We ran one-shot HSE06 on r2SCAN+rVV10 orbitals and geometries on a substrate-free Hf0.5Zr0.5O2 film 6 cation layers thick, cut parallel to the (-111) plane of the monoclinic P21/c crystal (Hf and Zr in alternate planes, with 2 H2O taken up on each face, doped with 1 La for Hf and 1 interstitial H per 44 Å² cell, dopants in the outermost cation layer at the face with the higher vacuum level before doping) (remark: the same calculation in r2SCAN+rVV10 missed its lab check) and found that its E_seg vs. slab center (negative favors segregation) is -1.578 eV per La.
When a free-standing (-111) film of 6 cation layers cut from monoclinic (P21/c) HfO2 (bare, doped with 2 La for Hf and 1 O vacancy per 44 Å² cell, dopants in the second cation layer) is calculated with r2SCAN on r2SCAN+rVV10 geometries (remark: the same calculation in r2SCAN+rVV10 missed its lab check; includes a move of the O vacancy to the surface), the E_seg vs. slab center (negative favors segregation) is -0.304 eV per La.
We ran one-shot HSE06 on r2SCAN+rVV10 orbitals and geometries on a substrate-free ZrO2 film 6 cation layers thick, cut parallel to the (001) plane of the monoclinic P21/c crystal (2×1 cell, bare, 1 La on Zr sites and 1 F on O sites per 54 Å² cell, dopants in the outermost cation layer) (remark: the same calculation in r2SCAN+rVV10 missed its lab check) and found that its E_seg vs. slab center (negative favors segregation) is -1.856 eV per La.